Relaxed structures from a DFT study of Os on Ag's site at the 1/2⟨110⟩ edge dislocation in Ag (Fm-3m)

They can include metastable forms and reference structures, such as a clean host or a free molecule. Learned potentials proposed many of the starting structures, and made any amorphous part.

The defect in the dipole's cell (Ag743Os), relaxed in PBEsol with the first 496 atoms held:
744
Lattice="44.7243 0 0 0.0742 28.0606 2.4825 0 0 9.93" pbc="T T T"
Ag 2.851 1.278 0.74
Ag 17.828 1.309 0.727
Ag 5.831 1.37 0.713
Ag 8.823 1.406 0.7
Ag 11.834 1.407 0.698
Ag 14.84 1.382 0.706
Ag 26.768 0.944 0.816
Ag 29.738 0.881 0.825
Ag 32.713 0.858 0.827
Ag 35.686 0.871 0.828
Ag 38.652 0.923 0.821
Ag 41.619 1.02 0.801
Ag 23.794 1.052 0.793
Ag 44.594 1.149 0.772
Ag 20.813 1.187 0.76
Ag 2.205 8.219 0.763
Ag 18.615 8.267 0.823
Ag 4.942 8.344 0.886
Ag 15.89 8.344 0.969
Ag 7.666 8.354 1.034
Ag 10.408 8.318 1.119
Ag 13.159 8.323 1.093
Ag 7.291 3.689 1.427
Ag 10.323 3.689 1.405
Ag 13.361 3.683 1.412
Ag 16.388 3.652 1.448
Ag 22.384 3.413 1.539
Ag 1.283 3.509 1.516
Ag 19.396 3.549 1.497
Ag 4.277 3.631 1.471
Ag 28.304 3.215 1.581
Ag 31.247 3.175 1.585
Ag 34.188 3.17 1.587
Ag 37.128 3.201 1.586
Ag 25.353 3.294 1.567
Ag 40.073 3.27 1.574
Ag 43.03 3.377 1.551
Ag 42.62 10.367 1.566
Ag 0.684 10.513 1.605
Ag 3.462 10.659 1.667
Ag 6.243 10.733 1.748
Ag 17.342 10.686 1.708
Ag 42.49 17.479 1.653
Ag 0.55 17.631 1.697
Ag 3.353 17.748 1.724
Ag 6.171 17.817 1.743
Ag 14.646 17.824 1.748
Ag 17.464 17.769 1.726
Ag 9.02 10.729 1.817
Ag 11.79 10.718 1.832
Ag 14.562 10.723 1.789
Ag 8.997 17.844 1.758
Ag 11.822 17.844 1.761
Ag 8.808 5.973 2.09
Ag 11.844 5.965 2.076
Ag 14.892 5.957 2.115
Ag 17.975 5.896 2.209
Ag 5.738 5.956 2.161
Ag 41.464 5.625 2.344
Ag 44.409 5.737 2.311
Ag 21.005 5.773 2.288
Ag 2.676 5.865 2.253
Ag 38.542 5.545 2.361
Ag 43.964 12.809 2.443
Ag 7.437 27.154 2.445
Ag 10.408 27.176 2.444
Ag 13.383 27.163 2.445
Ag 2.026 12.96 2.481
Ag 4.818 13.067 2.527
Ag 40.976 19.775 2.482
Ag 40.269 26.726 2.541
Ag 25.29 26.754 2.535
Ag 43.249 26.849 2.509
Ag 22.306 26.885 2.501
Ag 1.503 26.981 2.479
Ag 19.326 27.015 2.471
Ag 4.472 27.089 2.455
Ag 16.354 27.112 2.452
Ag 7.614 13.105 2.576
Ag 10.404 13.104 2.605
Ag 13.193 13.098 2.594
Ag 15.985 13.076 2.55
Ag 43.745 19.926 2.555
Ag 1.839 20.052 2.575
Ag 4.688 20.14 2.578
Ag 18.983 20.08 2.573
Ag 7.549 20.188 2.581
Ag 10.413 20.203 2.584
Ag 13.275 20.193 2.583
Ag 16.134 20.155 2.579
Ag 31.277 26.631 2.572
Ag 34.289 26.625 2.573
Ag 37.287 26.649 2.564
Ag 28.276 26.666 2.561
Ag 1.36 1.215 3.238
Ag 4.34 1.331 3.207
Ag 19.32 1.252 3.226
Ag 7.325 1.394 3.187
Ag 10.328 1.41 3.181
Ag 13.339 1.399 3.183
Ag 16.335 1.353 3.197
Ag 39.893 7.911 3.177
Ag 42.737 8.008 3.181
Ag 0.821 8.142 3.21
Ag 28.253 0.907 3.305
Ag 31.225 0.865 3.309
Ag 34.2 0.86 3.31
Ag 37.169 0.891 3.308
Ag 25.282 0.993 3.289
Ag 40.134 0.966 3.295
Ag 22.304 1.118 3.26
Ag 43.105 1.082 3.269
Ag 19.987 8.192 3.252
Ag 3.578 8.291 3.299
Ag 42.539 15.107 3.282
Ag 0.601 15.26 3.319
Ag 17.251 8.322 3.375
Ag 6.304 8.363 3.445
Ag 3.395 15.386 3.351
Ag 17.415 15.407 3.36
Ag 6.198 15.457 3.383
Ag 9.004 15.478 3.409
Ag 11.808 15.476 3.415
Ag 14.612 15.46 3.395
Ag 0.195 22.325 3.434
Ag 3.134 22.431 3.405
Ag 20.63 22.358 3.43
Ag 6.052 22.502 3.391
Ag 8.961 22.537 3.387
Ag 11.866 22.54 3.388
Ag 14.774 22.515 3.392
Ag 17.692 22.455 3.404
Ag 14.527 8.338 3.522
Ag 41.941 22.197 3.485
Ag 9.034 8.334 3.572
Ag 11.785 8.315 3.603
Ag 5.781 3.67 3.93
Ag 8.806 3.692 3.894
Ag 11.843 3.686 3.887
Ag 14.876 3.675 3.91
Ag 23.871 3.349 4.037
Ag 41.549 3.32 4.047
Ag 44.516 3.442 4.017
Ag 20.892 3.481 4.002
Ag 2.778 3.575 3.977
Ag 17.894 3.609 3.955
Ag 41.218 10.309 4.035
Ag 26.83 3.249 4.058
Ag 29.776 3.19 4.066
Ag 32.718 3.168 4.068
Ag 35.658 3.181 4.069
Ag 38.599 3.23 4.064
Ag 44.016 10.436 4.065
Ag 2.073 10.59 4.115
Ag 18.733 10.634 4.151
Ag 4.852 10.708 4.189
Ag 15.952 10.715 4.233
Ag 43.88 17.557 4.16
Ag 1.949 17.695 4.195
Ag 4.76 17.789 4.216
Ag 7.584 17.835 4.234
Ag 10.41 17.846 4.244
Ag 13.234 17.837 4.239
Ag 16.056 17.802 4.22
Ag 22.225 24.591 4.223
Ag 43.327 24.556 4.23
Ag 1.575 24.684 4.197
Ag 19.252 24.716 4.192
Ag 4.529 24.784 4.176
Ag 7.472 24.844 4.168
Ag 16.298 24.805 4.175
Ag 10.412 24.866 4.168
Ag 13.353 24.854 4.169
Ag 7.633 10.738 4.27
Ag 10.406 10.721 4.314
Ag 13.175 10.72 4.3
Ag 37.328 24.352 4.319
Ag 40.337 24.427 4.273
Ag 16.433 5.937 4.64
Ag 7.278 5.972 4.6
Ag 10.327 5.968 4.559
Ag 13.363 5.963 4.571
Ag 19.499 5.839 4.736
Ag 4.199 5.92 4.693
Ag 37.086 5.52 4.848
Ag 40.001 5.581 4.837
Ag 22.495 5.708 4.795
Ag 42.932 5.678 4.812
Ag 1.173 5.801 4.769
Ag 42.57 12.736 4.909
Ag 0.633 12.886 4.944
Ag 2.988 27.04 4.948
Ag 5.954 27.127 4.931
Ag 14.869 27.143 4.93
Ag 17.839 27.069 4.942
Ag 8.922 27.17 4.926
Ag 11.896 27.174 4.927
Ag 3.421 13.022 4.986
Ag 17.383 13.045 5.007
Ag 6.216 13.094 5.035
Ag 42.354 19.851 5.01
Ag 26.782 26.703 5.033
Ag 38.779 26.68 5.037
Ag 23.798 26.817 5.001
Ag 41.759 26.784 5.008
Ag 44.739 26.916 4.976
Ag 20.815 26.952 4.968
Ag 9.01 13.107 5.078
Ag 11.798 13.101 5.087
Ag 14.588 13.092 5.058
Ag 0.425 19.994 5.052
Ag 3.261 20.101 5.06
Ag 17.561 20.123 5.059
Ag 6.118 20.168 5.062
Ag 8.981 20.199 5.065
Ag 11.844 20.201 5.067
Ag 14.705 20.178 5.064
Ag 29.774 26.643 5.051
Ag 32.783 26.625 5.056
Ag 35.791 26.632 5.053
Ag 44.594 1.149 5.736
Ag 20.813 1.187 5.725
Ag 2.851 1.278 5.705
Ag 17.828 1.309 5.692
Ag 5.831 1.37 5.678
Ag 8.823 1.406 5.665
Ag 11.834 1.407 5.663
Ag 14.84 1.382 5.671
Ag 41.318 7.954 5.66
Ag 44.147 8.07 5.673
Ag 2.206 8.219 5.728
Ag 26.768 0.944 5.781
Ag 29.738 0.881 5.79
Ag 32.713 0.858 5.792
Ag 35.686 0.87 5.793
Ag 38.651 0.923 5.786
Ag 41.619 1.02 5.766
Ag 23.794 1.052 5.758
Ag 18.615 8.267 5.788
Ag 43.932 15.184 5.784
Ag 1.997 15.329 5.818
Ag 4.796 15.429 5.849
Ag 4.942 8.344 5.851
Ag 15.89 8.344 5.934
Ag 16.013 15.44 5.86
Ag 7.601 15.472 5.88
Ag 10.407 15.479 5.898
Ag 13.21 15.471 5.89
Ag 43.437 22.262 5.939
Ag 1.668 22.382 5.9
Ag 19.157 22.411 5.897
Ag 4.594 22.471 5.879
Ag 7.507 22.523 5.871
Ag 10.414 22.542 5.87
Ag 13.32 22.531 5.872
Ag 16.231 22.489 5.879
Ag 7.666 8.354 5.999
Ag 40.428 22.137 6.005
Ag 10.408 8.318 6.084
Ag 13.159 8.323 6.058
Ag 4.277 3.631 6.436
Ag 7.291 3.689 6.392
Ag 10.324 3.689 6.37
Ag 13.361 3.683 6.378
Ag 16.388 3.652 6.413
Ag 28.304 3.215 6.546
Ag 25.353 3.294 6.532
Ag 40.073 3.27 6.54
Ag 22.384 3.413 6.504
Ag 43.03 3.377 6.516
Ag 1.283 3.509 6.481
Ag 19.396 3.549 6.462
Ag 42.62 10.367 6.531
Ag 31.247 3.175 6.55
Ag 34.188 3.17 6.552
Ag 37.128 3.201 6.55
Ag 0.684 10.512 6.57
Ag 3.462 10.659 6.632
Ag 42.49 17.479 6.618
Ag 8.942 24.859 6.65
Ag 6.243 10.733 6.713
Ag 17.343 10.687 6.673
Ag 0.55 17.631 6.662
Ag 3.353 17.748 6.689
Ag 6.171 17.817 6.708
Ag 8.997 17.844 6.723
Ag 11.822 17.844 6.725
Ag 14.646 17.824 6.713
Ag 17.464 17.769 6.691
Ag 41.834 24.489 6.733
Ag 0.092 24.622 6.695
Ag 3.054 24.738 6.667
Ag 20.736 24.657 6.689
Ag 6.001 24.819 6.653
Ag 14.825 24.834 6.654
Ag 17.773 24.765 6.664
Ag 11.883 24.864 6.651
Ag 9.02 10.73 6.781
Ag 11.79 10.718 6.797
Ag 14.563 10.723 6.754
Ag 38.835 24.379 6.779
Ag 11.843 5.965 7.041
Ag 5.738 5.956 7.126
Ag 8.807 5.973 7.055
Ag 14.893 5.957 7.08
Ag 2.676 5.865 7.218
Ag 17.974 5.896 7.174
Ag 38.542 5.546 7.326
Ag 41.464 5.625 7.309
Ag 44.409 5.737 7.276
Ag 21.005 5.773 7.252
Ag 43.964 12.809 7.408
Ag 2.026 12.96 7.446
Ag 40.976 19.775 7.447
Ag 1.503 26.981 7.444
Ag 19.326 27.015 7.436
Ag 4.472 27.089 7.42
Ag 16.354 27.112 7.416
Ag 7.437 27.154 7.41
Ag 10.408 27.176 7.409
Ag 13.383 27.163 7.411
Ag 4.818 13.067 7.492
Ag 7.614 13.105 7.541
Ag 15.985 13.076 7.515
Ag 43.745 19.926 7.52
Ag 1.839 20.052 7.54
Ag 4.688 20.14 7.543
Ag 18.983 20.08 7.538
Ag 7.549 20.188 7.546
Ag 10.413 20.203 7.549
Ag 13.275 20.193 7.548
Ag 16.134 20.155 7.544
Ag 31.277 26.631 7.537
Ag 34.289 26.625 7.538
Ag 37.287 26.649 7.529
Ag 28.276 26.666 7.526
Ag 40.269 26.726 7.506
Ag 25.29 26.754 7.5
Ag 43.249 26.849 7.474
Ag 22.306 26.885 7.466
Ag 10.404 13.104 7.57
Ag 13.192 13.098 7.559
Ag 10.327 1.41 8.146
Ag 13.339 1.398 8.148
Ag 39.893 7.911 8.141
Ag 42.737 8.008 8.146
Ag 22.304 1.118 8.225
Ag 43.105 1.082 8.234
Ag 1.36 1.215 8.203
Ag 4.34 1.331 8.172
Ag 19.32 1.252 8.191
Ag 7.325 1.394 8.152
Ag 16.335 1.353 8.162
Ag 0.821 8.142 8.175
Ag 19.987 8.192 8.217
Ag 42.539 15.107 8.247
Ag 28.253 0.907 8.27
Ag 31.225 0.865 8.274
Ag 34.2 0.86 8.275
Ag 37.169 0.891 8.273
Ag 25.282 0.993 8.254
Ag 40.134 0.966 8.26
Ag 3.578 8.291 8.264
Ag 17.251 8.322 8.34
Ag 0.601 15.26 8.284
Ag 3.395 15.386 8.316
Ag 17.414 15.407 8.325
Ag 6.198 15.457 8.348
Ag 6.304 8.363 8.41
Ag 9.004 15.478 8.374
Ag 11.808 15.476 8.38
Ag 14.612 15.46 8.36
Ag 41.941 22.198 8.45
Ag 0.196 22.325 8.399
Ag 3.134 22.43 8.37
Ag 20.63 22.358 8.395
Ag 6.052 22.502 8.356
Ag 8.961 22.537 8.352
Ag 11.866 22.54 8.353
Ag 14.774 22.515 8.357
Ag 17.692 22.455 8.369
Ag 9.034 8.333 8.537
Ag 14.527 8.338 8.487
Ag 11.785 8.315 8.568
Ag 2.778 3.575 8.942
Ag 17.894 3.609 8.92
Ag 5.782 3.67 8.895
Ag 8.805 3.692 8.86
Ag 11.843 3.686 8.852
Ag 14.877 3.675 8.874
Ag 26.83 3.249 9.023
Ag 29.776 3.19 9.031
Ag 32.718 3.168 9.033
Ag 35.658 3.181 9.034
Ag 38.599 3.23 9.029
Ag 23.871 3.349 9.002
Ag 41.55 3.319 9.012
Ag 44.516 3.442 8.982
Ag 20.893 3.481 8.967
Ag 41.218 10.309 9
Ag 44.016 10.436 9.03
Ag 2.073 10.59 9.08
Ag 18.732 10.634 9.116
Ag 43.88 17.557 9.124
Ag 4.529 24.783 9.141
Ag 7.472 24.844 9.133
Ag 16.298 24.805 9.14
Ag 10.413 24.866 9.133
Ag 13.353 24.854 9.134
Ag 4.852 10.708 9.154
Ag 7.633 10.737 9.235
Ag 15.952 10.715 9.198
Ag 1.949 17.695 9.159
Ag 4.761 17.789 9.18
Ag 7.584 17.835 9.198
Ag 10.41 17.847 9.208
Ag 13.234 17.837 9.203
Ag 16.056 17.802 9.184
Ag 40.337 24.427 9.238
Ag 22.225 24.591 9.188
Ag 43.327 24.556 9.195
Ag 1.575 24.684 9.162
Ag 19.252 24.716 9.157
Ag 10.405 10.721 9.279
Ag 13.175 10.721 9.265
Ag 37.328 24.352 9.284
Ag 10.328 5.968 9.524
Ag 13.363 5.963 9.535
Ag 16.434 5.937 9.606
Ag 7.278 5.973 9.566
Ag 1.173 5.801 9.734
Ag 19.5 5.839 9.701
Ag 4.199 5.92 9.658
Ag 37.086 5.52 9.813
Ag 40.001 5.581 9.802
Ag 22.495 5.708 9.76
Ag 42.932 5.678 9.777
Ag 42.57 12.736 9.874
Ag 0.633 12.886 9.909
Ag 44.739 26.916 9.94
Ag 2.988 27.04 9.912
Ag 20.815 26.952 9.932
Ag 5.954 27.127 9.895
Ag 14.869 27.143 9.894
Ag 17.839 27.069 9.906
Ag 8.921 27.17 9.89
Ag 11.896 27.174 9.892
Ag 3.421 13.022 9.951
Ag 17.383 13.045 9.972
Ag 6.216 13.094 10
Ag 9.01 13.106 10.043
Ag 14.588 13.092 10.023
Ag 42.354 19.851 9.974
Ag 0.425 19.994 10.016
Ag 3.261 20.101 10.024
Ag 17.561 20.123 10.023
Ag 6.118 20.168 10.026
Ag 8.981 20.199 10.029
Ag 11.844 20.201 10.031
Ag 14.705 20.178 10.028
Ag 29.774 26.643 10.015
Ag 32.783 26.625 10.02
Ag 35.791 26.632 10.017
Ag 26.782 26.703 9.997
Ag 38.779 26.68 10.001
Ag 23.798 26.817 9.965
Ag 41.759 26.784 9.972
Ag 11.798 13.101 10.052
Ag 41.318 7.954 10.625
Ag 44.147 8.07 10.638
Ag 43.932 15.184 10.748
Ag 1.997 15.329 10.782
Ag 4.796 15.429 10.813
Ag 16.014 15.439 10.824
Ag 7.601 15.472 10.844
Ag 4.595 22.471 10.843
Ag 7.507 22.523 10.835
Ag 10.414 22.542 10.834
Ag 13.32 22.531 10.836
Ag 16.231 22.489 10.843
Ag 10.406 15.479 10.862
Ag 13.21 15.471 10.854
Ag 43.437 22.262 10.903
Ag 1.668 22.382 10.864
Ag 19.158 22.411 10.861
Ag 40.428 22.137 10.969
Ag 3.054 24.739 11.631
Ag 6.002 24.819 11.617
Ag 14.825 24.834 11.618
Ag 17.773 24.765 11.628
Ag 8.943 24.859 11.614
Ag 11.883 24.864 11.615
Ag 38.835 24.379 11.743
Ag 41.834 24.489 11.697
Ag 0.092 24.622 11.659
Ag 20.736 24.657 11.653
Ag 21.371 8.113 0.733
Ag 28.519 10.236 1.525
Ag 31.338 10.206 1.509
Ag 34.165 10.188 1.509
Ag 36.991 10.206 1.524
Ag 39.813 10.262 1.541
Ag 25.702 10.289 1.551
Ag 22.902 10.407 1.586
Ag 20.121 10.562 1.634
Ag 39.71 17.344 1.583
Ag 25.841 17.369 1.587
Ag 23.06 17.515 1.654
Ag 20.271 17.664 1.696
Ag 30.031 19.682 2.214
Ag 32.77 19.701 2.153
Ag 35.519 19.69 2.206
Ag 23.972 5.65 2.331
Ag 32.769 12.55 2.342
Ag 29.96 12.607 2.328
Ag 35.567 12.559 2.349
Ag 38.245 19.673 2.344
Ag 29.819 5.515 2.361
Ag 32.725 5.495 2.364
Ag 35.632 5.502 2.367
Ag 26.906 5.565 2.352
Ag 27.149 12.606 2.389
Ag 38.371 12.589 2.379
Ag 24.356 12.708 2.422
Ag 41.173 12.672 2.411
Ag 27.311 19.678 2.352
Ag 21.569 12.854 2.458
Ag 18.779 12.996 2.5
Ag 24.578 19.807 2.483
Ag 21.805 19.959 2.552
Ag 31.364 14.939 3.128
Ag 31.307 7.843 3.167
Ag 34.171 7.832 3.169
Ag 25.595 7.933 3.178
Ag 28.448 7.873 3.17
Ag 37.033 7.855 3.174
Ag 22.769 8.043 3.196
Ag 34.154 14.927 3.152
Ag 36.948 14.932 3.189
Ag 25.798 15.011 3.241
Ag 28.598 14.952 3.164
Ag 39.747 14.985 3.238
Ag 23.005 15.145 3.288
Ag 20.214 15.297 3.324
Ag 23.608 22.23 3.48
Ag 26.653 22.111 3.562
Ag 38.894 22.091 3.57
Ag 29.735 22.065 3.653
Ag 32.777 22.064 3.678
Ag 35.817 22.059 3.655
Ag 32.769 17.312 3.926
Ag 27.108 10.25 4.02
Ag 29.928 10.22 3.99
Ag 32.752 10.189 3.99
Ag 35.577 10.195 3.999
Ag 38.403 10.229 4.015
Ag 27.228 17.326 4.035
Ag 30.002 17.315 3.972
Ag 35.541 17.299 3.95
Ag 38.321 17.309 4.024
Ag 24.301 10.342 4.05
Ag 21.511 10.483 4.09
Ag 24.447 17.436 4.105
Ag 41.101 17.404 4.103
Ag 21.666 17.593 4.159
Ag 18.87 17.722 4.194
Ag 31.259 24.346 4.346
Ag 34.298 24.342 4.348
Ag 28.23 24.366 4.314
Ag 25.219 24.455 4.268
Ag 34.15 19.709 4.647
Ag 31.4 19.713 4.655
Ag 28.364 5.533 4.84
Ag 31.273 5.499 4.845
Ag 34.178 5.494 4.85
Ag 25.442 5.602 4.827
Ag 28.557 12.59 4.84
Ag 31.359 12.566 4.814
Ag 34.162 12.556 4.825
Ag 36.968 12.568 4.847
Ag 28.666 19.686 4.765
Ag 36.886 19.672 4.753
Ag 39.773 12.623 4.878
Ag 25.756 12.652 4.888
Ag 22.961 12.776 4.924
Ag 25.943 19.737 4.906
Ag 39.609 19.71 4.901
Ag 20.175 12.93 4.961
Ag 23.196 19.885 5.009
Ag 20.399 20.025 5.048
Ag 32.738 7.835 5.65
Ag 29.877 7.853 5.648
Ag 32.758 14.931 5.632
Ag 35.55 14.927 5.65
Ag 35.601 7.841 5.655
Ag 27.021 7.898 5.656
Ag 38.464 7.878 5.658
Ag 24.178 7.983 5.667
Ag 21.371 8.113 5.699
Ag 29.979 14.937 5.652
Ag 27.196 14.971 5.7
Ag 38.349 14.95 5.695
Ag 41.144 15.038 5.743
Ag 24.399 15.072 5.749
Ag 21.609 15.223 5.789
Ag 18.816 15.359 5.825
Ag 22.112 22.296 5.933
Ag 25.124 22.166 6.001
Ag 28.196 22.085 6.097
Ag 37.352 22.067 6.102
Ag 31.254 22.065 6.157
Ag 34.289 22.061 6.157
Ag 31.387 17.306 6.427
Ag 34.156 17.307 6.411
Ag 28.517 10.225 6.488
Ag 31.339 10.196 6.472
Ag 34.163 10.19 6.478
Ag 36.99 10.207 6.489
Ag 25.704 10.29 6.52
Ag 39.812 10.262 6.508
Ag 28.615 17.305 6.486
Ag 36.931 17.296 6.465
Ag 39.712 17.345 6.549
Ag 22.904 10.407 6.55
Ag 20.122 10.562 6.601
Ag 25.834 17.373 6.552
Ag 23.056 17.515 6.617
Ag 20.269 17.664 6.662
Ag 23.72 24.521 6.726
Ag 32.777 24.345 6.833
Ag 35.814 24.34 6.819
Ag 26.722 24.404 6.774
Ag 29.743 24.351 6.818
Ag 32.775 19.716 7.12
Ag 30.03 19.681 7.187
Ag 35.521 19.69 7.172
Ag 29.819 5.514 7.326
Ag 32.725 5.495 7.33
Ag 35.631 5.504 7.332
Ag 26.906 5.565 7.317
Ag 23.973 5.651 7.296
Ag 27.159 12.614 7.35
Ag 29.958 12.564 7.302
Ag 32.756 12.56 7.301
Ag 35.562 12.559 7.315
Ag 38.371 12.589 7.345
Ag 27.305 19.698 7.319
Ag 38.248 19.675 7.31
Ag 24.359 12.708 7.387
Ag 41.173 12.673 7.376
Ag 21.569 12.853 7.425
Ag 24.574 19.806 7.45
Ag 18.78 12.996 7.465
Ag 21.803 19.96 7.517
Ag 31.306 7.843 8.133
Ag 34.168 7.835 8.136
Ag 25.597 7.935 8.145
Ag 28.448 7.873 8.136
Ag 37.033 7.855 8.139
Ag 31.359 14.928 8.148
Ag 34.153 14.93 8.12
Ag 22.769 8.044 8.16
Ag 28.592 14.943 8.183
Ag 36.948 14.932 8.152
Ag 25.795 15.014 8.209
Ag 39.747 14.985 8.203
Ag 23.004 15.146 8.252
Ag 20.214 15.297 8.29
Ag 23.609 22.23 8.444
Ag 26.651 22.12 8.532
Ag 38.896 22.092 8.536
Ag 29.731 22.062 8.618
Ag 32.775 22.067 8.647
Ag 35.815 22.059 8.62
Ag 30 17.27 8.949
Ag 32.778 17.321 8.885
Ag 35.543 17.299 8.916
Ag 29.928 10.217 8.964
Ag 32.745 10.202 8.958
Ag 35.576 10.195 8.964
Ag 38.401 10.23 8.98
Ag 24.303 10.343 9.015
Ag 27.115 10.263 8.989
Ag 27.215 17.337 8.992
Ag 38.321 17.308 8.99
Ag 21.512 10.484 9.056
Ag 24.443 17.438 9.073
Ag 41.102 17.404 9.068
Ag 21.665 17.594 9.125
Ag 18.868 17.723 9.16
Ag 25.217 24.458 9.233
Ag 31.257 24.345 9.312
Ag 34.298 24.342 9.314
Ag 28.232 24.365 9.282
Ag 31.399 19.701 9.619
Ag 34.151 19.711 9.615
Ag 28.668 19.672 9.726
Ag 36.887 19.673 9.716
Ag 28.364 5.535 9.806
Ag 31.272 5.501 9.811
Ag 34.178 5.495 9.815
Ag 25.442 5.602 9.792
Ag 28.57 12.617 9.819
Ag 31.348 12.594 9.794
Ag 34.156 12.558 9.789
Ag 36.964 12.569 9.81
Ag 39.772 12.623 9.843
Ag 25.761 12.654 9.852
Ag 22.966 12.777 9.887
Ag 20.176 12.93 9.927
Ag 25.943 19.742 9.875
Ag 39.61 19.71 9.867
Ag 23.195 19.887 9.973
Ag 20.398 20.025 10.014
Ag 32.737 7.838 10.615
Ag 35.602 7.84 10.619
Ag 27.021 7.901 10.621
Ag 29.877 7.857 10.616
Ag 38.465 7.877 10.623
Ag 24.178 7.983 10.632
Os 29.98 14.938 10.618
Ag 32.746 14.93 10.597
Ag 35.548 14.926 10.614
Ag 38.349 14.95 10.661
Ag 27.209 14.97 10.662
Ag 41.146 15.039 10.708
Ag 24.403 15.071 10.713
Ag 21.609 15.224 10.754
Ag 18.815 15.36 10.789
Ag 22.111 22.297 10.898
Ag 25.118 22.169 10.965
Ag 28.198 22.073 11.063
Ag 31.255 22.058 11.121
Ag 34.292 22.063 11.124
Ag 37.353 22.066 11.065
Ag 28.626 17.277 11.434
Ag 31.376 17.277 11.38
Ag 34.151 17.305 11.376
Ag 36.927 17.294 11.431
Ag 26.724 24.399 11.738
Ag 23.718 24.522 11.692
Ag 29.743 24.349 11.783
Ag 32.775 24.342 11.797
Ag 35.816 24.343 11.784
